Computed values

When an O atom (bonded to 1 In and 3 Zn; 3.97 Å from the defect) at an O vacancy holding two H (charge +2; as one H on metal and a hydroxyl; the missing O was bonded to 2 In and 2 Zn; nearest metals Zn at 1.8 Å, In at 2.4 Å, In at 2.4 Å, Zn at 2.8 Å and Zn at 3.6 Å) in amorphous oxide of In and Zn in the atomic ratio 1:5 is calculated with r2SCAN (remark: not checked against measurements; a learned potential made the glass; without the cell's charged background, about 0.2 eV higher per unit of positive charge; with the core hole its sign may differ), the O 1s BE shift (initial state only) vs. mean O BE of the defect-free film is 0.19 eV and the defect-induced initial-state shift in the O 1s binding energy of the same atom is 0.27 eV.
When Si_C near the 4H-SiC(0001)/Al₂O₃ interface (5.8 Å inside 4H-SiC from interface 2, where its C face (000-1) meets Al₂O₃, site bonded to 4 Si) is calculated with TASK (remark: one site in one model; the same calculation in HSE06 missed its lab check), the effective correlation energy U for defect charge q = +1 is 0.50 eV.
We ran r2SCAN+rVV10 on the band of the umbrella of CH3 bonded to Mo and Si (mixed with the antisymmetric deformation of CH3 bonded to Mo and Si; 3 modes per cell) at the reacting site after the step SiHMe3 → SiMe3* + H* on adsorbate-free Mo(110) (cell area 1.1 nm²) (remark: the product may have lower forms) and found that its contribution of the assigned motion to the band is 57 %.
We ran LAK on r2SCAN geometries on a Ga atom (with a share of the trapped electrons; neighbours O at 1.82, 1.92 and 1.95 Å; nearest metal Ga at 2.33 Å; 3.89 Å from the defect) at interstitial H (charge -1; as a hydroxyl; nearest metals Ga at 2.5 Å, Ga at 2.5 Å, Ga at 2.8 Å, Ga at 2.9 Å and Ga at 3.1 Å) in glassy Ga₂O₃ (remark: such values missed their lab check; a learned potential made the glass; metals trap two of the electrons) and found that its ⁷¹Ga quadrupole coupling constant (C_Q) is -32.4 MHz and its asymmetry ηQ of the quadrupole coupling tensor is 0.59.
We ran ωB97X-D3(BJ) on the transition state for gas-phase ligand exchange between MoHCl₃ and SiH₄ to give MoH₂Cl₂ and SiH₃Cl (on the triplet surface) and found that its imaginary frequency magnitude is 244 1/cm, its Mo–Si bond length (additional bond between the reactants) is 2.96 angstrom, its Mayer bond order of the extra molybdenum–silicon bond connecting the two reactant fragments is 0.28, its Hirshfeld charge of the first reactant fragment is 0.01 e and its excess of spin-up over spin-down electrons on the first reactant's atoms is 1.94.
We ran ωB97M-V/SMD//B3LYP-D4 on the intermediate in the aqueous cleavage of the Si-Si bond of SiH2-Si on an edge of a ten-atom cage cut from silicon and capped with H, as on a (100) face (a cluster model of silicon) by water (helped by H3PO4) (3 further explicit waters, etchant at 1 mol/L, direct path with no adduct; at this point: with the bond broken and a new group on the center) and found that its IAO charge on the central Si atom is 0.85 e, its IAO charge q(Si) of the leaving atom is -0.37 e and its Si-O WBO (newly formed bond) is 0.70.
We ran PBE0-D3(BJ)//ωB97X-D3(BJ) on the gas-phase dissociative ionization e⁻ + BH(tBu)2 → BH(tBu)⁺ (rearranged) + tBu + 2 e⁻ (remark: not checked against measurements) and found that its thermochemical threshold at 0 K is 9.53 eV.
We ran DLPNO-CCSD(T)/CBS//B3LYP-D4 plus ωB97M-V/SMD solvation on Si–O bond cleavage in SiF₃-OSi(OH)₃ (a cluster model of SiO₂) by HF in aqueous solution (no additional explicit waters, 1 M etchant, associative pathway) (remark: this method missed its lab check) and found that its relative Gibbs energy of the pre-reactive complex (25 °C, separated reactants as zero) is 11.7 kJ mol⁻¹, its G(TS1) − G(separated reactants) for Si–F bond formation with H transfer at 25 °C is 115.2 kJ mol⁻¹, its Gibbs energy of the addition intermediate at 25 °C measured from the isolated reactants is 23.0 kJ mol⁻¹ and its ΔG of the product complex vs. separated reactants (25 °C) is 19.8 kJ mol⁻¹.
When Irᵢ in α-quartz SiO₂ (charge 0, spin 1/2, about C1 symmetry, nucleus: O with 2 Si at 1.61 to 1.63 Å, 2.71 Å from the atom with the most spin) is calculated with r2SCAN on HSE06 geometries (remark: in a test radical the isotropic part was over 25% off the all-electron value), the ¹⁷O A_iso is -49.1 MHz and the anisotropic ¹⁷O hyperfine coupling constant b (A∥ = a + 2b) is -6.15 MHz.
We ran r2SCAN+rVV10 on the reaction O-H* + B(NMe2)3 → O-B(NMe2)2* + HNMe2 (first ligand exchange) on hydroxylated α-Al₂O₃(0001) surface bearing 15.3 bridging OH per nm² (1.37 nm² supercell) (remark: this method missed its lab check on barriers) and found that its E_act (adsorbed reactants → TS) is 1.90 eV, its saddle-point energy relative to the reactant asymptote is 1.08 eV, its activation barrier for the reverse reaction, starting from the adsorbed products is 1.31 eV and its overall barrier for reaction and desorption, taken as the largest uphill energy difference from any earlier to any later state is 1.90 eV.
When wz-AlN with Si and compensating vacancies on 6.25% and 2.08% of the cation lattice sites, respectively ((0001) epitaxial film, -1% biaxial strain, alloy modeled by one Al₄₄Si₃N₄₈ SQS, polarization reversal of 48 formula units along the lowest path found without constraints) is calculated with r2SCAN+rVV10, the average volume per cation in the transition-state structure is 20.59 Å^3, the c/a at the transition state is 1.653 and the calculated band-gap energy (at the transition state) is 3.4 eV.
When the HCOOH* → HCO* + OH* elementary step on iridium (211) with 1.6 acac ligands per square nanometre (1.82 nm² cell, acac: acetylacetonate) is calculated with rev-vdW-DF2 (remark: this method missed its lab check on clean surfaces' barriers; the layer has a lower arrangement that the search missed; counts from the reactant's rearranged layer; the top may be too high, as its layer is in a higher form than the reactant's; the search may have missed a lower arrangement of the layer; any barrier to entering the layer is left out), the apparent activation energy relative to the gas-phase reactant is -0.33 eV.